Computed values

| Compound | System | Functional | Remark | Quadrupole coupling C_Q of ¹¹⁵In [MHz] | Field-gradient asymmetry η |
|---|---|---|---|---|---|
| amorphous InGaZnO₄ cooled from the melt at 270 K/ps | In atom (with a share of the trapped electrons; neighbours O at 2.12, 2.19, 2.27, 2.34 and 2.37 Å; nearest metal Ga at 2.76 Å; 2.04 Å from the defect) at an O vacancy (charge 0; the missing O was bonded to 2 In and 1 Ga; nearest metals Ga at 1.1 Å, In at 2.0 Å, In at 3.0 Å, Zn at 3.2 Å and In at 3.6 Å) | r²SCAN | such values missed their lab check, which had only other elements; a learned potential made the glass; includes a lasting rearrangement of the glass | 275 | 0.39 |